Calculated properties

At the HSE level, Vac_Si⁰ in hexagonal PtTiSi (P63mc, hexagonal) (36-atom supercell) shows a density of states within about 0.4 eV of the Fermi level of 0.254 states/eV per atom.

According to r²SCAN+rVV10, Au_Co in tetragonal CoIrMn2Ti2Ge2 (P-4m2, tetragonal) (1 of 4 replaced) (remark: doubtful: the run may have ended in a false, metastable or unconverged electronic or spin state) has a density of states within about 0.4 eV of the Fermi level of 0.448 states/eV per atom, a spin polarisation near the Fermi level of 4.31 %, a net spin moment of the cell of 8.215 μB and a largest spin moment on one atom of 2.943 μB.

According to r²SCAN+SOC, Ta2VMoC2 (P3m1) has a density of states within about 0.4 eV of the Fermi level of 0.399 states/eV per atom.

At the v2-sregTM level, Mg_Pd in B20 AlPd (Mg doping level: 6.25%) shows a density of states within about 0.4 eV of the Fermi level of 0.189 states/eV per atom.

According to HSE, a neutral O vacancy (next to 2 Ru) in Ba3Ru2BiO9 (P-3m1) (30-atom cell) has a density of states within about 0.4 eV of the Fermi level of 0.345 states/eV per atom.

According to r²SCAN, Vac_Co⁰ (site 2 of 5) in orthorhombic Co10HfLa (Pmmm, orthorhombic) (24-atom supercell) has a density of states within about 0.4 eV of the Fermi level of 0.893 states/eV per atom, a spin polarisation near the Fermi level of -60.24 %, a net spin moment of the cell of 28.41 μB and a largest spin moment on one atom of 1.814 μB.

At the GGA-PBEsol level, Vac_C⁰ in trigonal Nb2Ta3CN4 (P3m1, trigonal) (40-atom supercell) shows a density of states within about 0.4 eV of the Fermi level of 0.256 states/eV per atom.

At the HISS level, tetragonal BiSn3Sc2 (I41/amd, tetragonal) shows a density of states within about 0.4 eV of the Fermi level of 0.370 states/eV per atom.

At the r²SCAN level, FePdNi6 (P-6m2) shows a density of states within about 0.4 eV of the Fermi level of 1.031 states/eV per atom, a spin polarisation near the Fermi level of -71.03 % and a largest spin moment on one atom of 3.236 μB.

According to r²SCAN+rVV10, MgNi2P2 (I4/mmm) has a density of states within about 0.4 eV of the Fermi level of 0.412 states/eV per atom.

According to r²SCAN, Zn substituting for Ga (site 2 of 4) in La2FeGa10 (Fmmm) (1 in 20) (remark: not the ground state) has a density of states within about 0.4 eV of the Fermi level of 0.279 states/eV per atom, a spin polarisation near the Fermi level of -19.75 %, a net spin moment of the cell of 3.968 μB and a largest spin moment on one atom of 2.209 μB.

At the BEEF-vdW level, tetragonal Bi3InNi2 (P42/mcm, tetragonal) shows a density of states within about 0.4 eV of the Fermi level of 0.568 states/eV per atom.

According to r²SCAN, cubic InAgAuCa (F-43m, cubic) has a density of states within about 0.4 eV of the Fermi level of 0.373 states/eV per atom.

At the DFT-LDA level, Vac_Ti⁰ (site 1 of 2) in hexagonal Ti4PbZnN2 (P-6m2, hexagonal) (32-atom supercell) shows a density of states within about 0.4 eV of the Fermi level of 0.626 states/eV per atom.

At the GGA-PBEsol level, Fe_Zr in B1 ZrN (1 of 16 replaced) shows a density of states within about 0.4 eV of the Fermi level of 0.340 states/eV per atom, a spin polarisation near the Fermi level of -3.73 %, a net spin moment of the cell of 3.536 μB and a largest spin moment on one atom of 3.133 μB.

At the r²SCAN level, a neutral C vacancy (next to 5 Hf and 1 Nb) in Hf3NbC4 (Cmmm) (32-atom cell) shows a density of states within about 0.4 eV of the Fermi level of 0.214 states/eV per atom.

According to GGA-PBEsol, Vac_Zn⁰ in tetragonal Al3ZnBa (I4mm, tetragonal) (45-atom supercell) has a density of states within about 0.4 eV of the Fermi level of 0.381 states/eV per atom.

At the PBEsol+SOC level, Ta substituting for Y in ThSi2-type YSi2 (I41/amd) (1 in 10) shows a density of states within about 0.4 eV of the Fermi level of 0.431 states/eV per atom.

At the mBEEF level, a neutral H interstitial in Ca2SnBiO6 (R3) (30-atom cell) shows a density of states within about 0.4 eV of the Fermi level of 0.073 states/eV per atom.

At the r²SCAN+SOC level, tetragonal Mo2WTiSi8 (P4/mmm, tetragonal) shows a density of states within about 0.4 eV of the Fermi level of 0.208 states/eV per atom.

According to r²SCAN+SOC, In_Al in trigonal AlCuY (P31m, trigonal) (1 of 9 replaced) has a density of states within about 0.4 eV of the Fermi level of 0.534 states/eV per atom.

According to HSE, Mg_i⁰ in tetragonal ScY2Mg (P4mm, tetragonal) (32-atom supercell) has a density of states within about 0.4 eV of the Fermi level of 0.966 states/eV per atom.

According to GGA-PBEsol, S_O (5-fold site) in monoclinic ZrYBa2O6 (C2/m, monoclinic) (1 of 18 replaced) has a density of states within about 0.4 eV of the Fermi level of 0.836 states/eV per atom.

According to HSE, Ga_In in tetragonal In2ZnBa4 (I4/mmm, tetragonal) (1 of 8 replaced) has a density of states within about 0.4 eV of the Fermi level of 0.795 states/eV per atom.